DFT results

## Sn2CaAs2 (#166)
r2SCAN+rVV10 results
orbital-resolved DOS at EF for Ca 3d (eV⁻¹ per Ca atom): 0.023
orbital-resolved DOS at EF for Sn 5s (eV⁻¹ per Sn atom): 0.024
orbital-resolved DOS at EF for Sn 5p (eV⁻¹ per Sn atom): 0.043
orbital-resolved DOS at EF for As 4s (eV⁻¹ per As atom): 0.011
orbital-resolved DOS at EF for As 4p (eV⁻¹ per As atom): 0.038

## Ba3As2O6 (#2)
r2SCAN meta-GGA results
dNN(As–O): 1.75 angstrom
dNN(Ba–O): 2.57 angstrom

## Pt3CoV2 (#65)
r2SCAN meta-GGA results
d ln M/d ln V: 1.65
bulk modulus B: 215 GPa

## La2NiSb2 (P63/mmc)
r2SCAN+rVV10 results
average volume per atom: 27.8 Å³/atom

## AlMoW2 (#40)
r2SCAN meta-GGA results
Re(ε) at 633 nm: 8.1
imaginary permittivity ε″ at 633 nm: 31

## AlZnPtRh (#99)
r2SCAN meta-GGA results
⟨q_Bader⟩(Rh): -1.28 e
⟨q_Bader⟩(Pt): -1.43 e
⟨q_Bader⟩(Zn): 0.55 e
⟨q_Bader⟩(Al): 2.16 e

## YTbK2Se4 (#10)
r2SCAN+rVV10 results
3p-projected electron count per K site in the occupied bands: 6.0
potassium 3p band centre (filled states only, valence band top at zero): -13.14 eV
5d-projected electron count per Tb site in the occupied bands: 1.8
4d-projected electron count per Y site in the occupied bands: 1.7
4p-projected electron count per Se site in the occupied bands: 4.9
selenium 4p band centre (filled states only, valence band top at zero): -1.56 eV

## NpPbRbCl6 (#163)
r2SCAN+U results
absolute difference between majority- and minority-spin VBM energies: 1.74 eV
spin splitting between the conduction band edges: 0.58 eV

## In3Pt4Sr2Sb (#115), Mössbauer signal from 121Sb nuclei
r2SCAN meta-GGA results
antimony isomer shift referenced to InSb: 1.17 mm/s
Mössbauer quadrupole coupling of antimony: 4.25 mm/s
EFG tensor eigenvalue Vzz for Sb: -9.69 ×10²¹ V/m²
EFG asymmetry parameter η at the Sb site: 0.00

## Cs2GeBr5F (#107)
r2SCAN meta-GGA results
r2SCAN band gap before spin-orbit correction: 1.58 eV

## MgAgAs-type PbAuY
r2SCAN meta-GGA results
plasma energy: 0.33 eV
rms Fermi velocity ⟨v_F²⟩^(1/2): 2.20 ×10⁵ m/s

## BaPdIO6 (C2)
r2SCAN meta-GGA results
energy above the ground-state hull: 20 meV atom⁻¹
cohesive energy: 3.82 eV atom⁻¹
volumetric mass density: 5.49 g/cc
formation energy per atom including spin-orbit coupling: -1.100 eV atom⁻¹

## C6H4N2O4 (#14)
r2SCAN+rVV10 shifted to the HSE06 gap results
zero-frequency electronic refractive index: 1.86
ion-clamped dielectric constant: 3.48
589 nm refractive index: 1.95
Δn (long-wavelength limit): 0.306
optical anisotropy Δn (589 nm): 0.318
Abbe number (νd): 13

## In2CdCu2Se5 (#8)
HSE06+SOC results
electron effective mass: 0.09 m_0

## Mg3Ca7 (#12)
r2SCAN meta-GGA results
remark: metallic, and in good metals electrons carry most of the heat
bulk modulus divided by modulus of rigidity: 2.05
longitudinal sound velocity: 4.63 km s⁻¹
shear-wave speed cs: 2.51 km s⁻¹
Debye sound velocity vD: 2.80 km s⁻¹
Debye temperature TD: 253 K
minimum lattice thermal conductivity κ_min: 0.49 W m-1 K-1

## IrLa4AsSe2 (#10)
r2SCAN+rVV10 results
5d-projected electron count per La site in the occupied bands: 2.0
La 5d-band center vs. EF (occupied states): -2.98 eV
4f-projected electron count per La site in the occupied bands: 0.2
La 4f-band center vs. EF (occupied states): -2.43 eV
5d-projected electron count per Ir site in the occupied bands: 8.0
Ir 5d-band center vs. EF (occupied states): -2.70 eV

## Y6ScTe8 (Fm-3m)
r2SCAN+rVV10 results
Re(ε) at 633 nm: 2.0
imaginary permittivity ε″ at 633 nm: 2.5

## Ir5Ba6O16 (#64)
r2SCAN meta-GGA results
orbital-resolved DOS at EF for Ba 5d (eV⁻¹ per Ba atom): 0.038
orbital-resolved DOS at EF for Ir 5d (eV⁻¹ per Ir atom): 0.75
orbital-resolved DOS at EF for O 2p (eV⁻¹ per O atom): 0.19

## NbKS6 (#9)
r2SCAN meta-GGA results
electron effective mass for density of states calculations: 10 m_0
electron effective density of states (Nc) at 300 K: 8.3e+20 per cm³
energy separation between the two lowest conduction bands: 0.08 eV
hole effective mass mp*: 4.3 m_0
density of states effective mass of holes: 6.1 m_0
effective density of states in the valence band at 300 K: 3.7e+20 per cm³

## MoMgCa2O6 (#12)
r2SCAN shifted to the HSE06 gap results
threshold energy for direct absorption of 1 per micrometer: 4.02 eV
calculated absorption onset energy minus bandgap: 0.31 eV
threshold energy for direct absorption of 10 per micrometer: 4.21 eV
optical absorption coefficient for vertical transitions at a wavelength of 589 nm: 0.00 per μm
ideal solar cell efficiency for a 0.5 μm thick absorber with direct absorption only: 0.1 %

## Fe2CuBa3O9 (#12)
r2SCAN+U results
average volume per atom: 12.6 Å³/atom

## ScRh3Si7 (R-3c)
r2SCAN meta-GGA results
plasma energy: 1.75 eV
rms Fermi velocity ⟨v_F²⟩^(1/2): 3.60 ×10⁵ m/s
product of resistivity and mean free path: 63.7 ×10⁻¹⁶ Ω m²
lowest plasma frequency ωp: 1.18 eV
maximum plasma energy ħω_p: 1.97 eV
product of bulk resistivity and mean free path (ρ0λ) along the optimal axis: 51.0 ×10⁻¹⁶ Ω m²

## titanium monoarsenide (TiAs) (#194)
r2SCAN meta-GGA results
plasma energy: 2.51 eV
rms Fermi velocity ⟨v_F²⟩^(1/2): 2.97 ×10⁵ m/s
product of resistivity and mean free path: 24.9 ×10⁻¹⁶ Ω m²
lowest plasma frequency ωp: 2.09 eV
maximum plasma energy ħω_p: 2.70 eV
product of bulk resistivity and mean free path (ρ0λ) along the optimal axis: 22.9 ×10⁻¹⁶ Ω m²

## Ga2Pd4YLa (#187)
r2SCAN meta-GGA results
calculated band-gap energy: 0.00 eV